DFT results

crystal, space group, system, theory, formation energy [eV]
CrCuHfSe₄, "P2/m, No. 10", "neutral Cu on the Cr site (Cu_Cr), pure-element reservoirs, 28-atom supercell", DFT (PBEsol), 1.19